Calculated properties

Task: estimate the PBEsol result for a monoclinic CdZnSe2(010) slab (space group Cm) (slab thickness = 8.3 Å).
Answer: surface energy 0.3 J/m²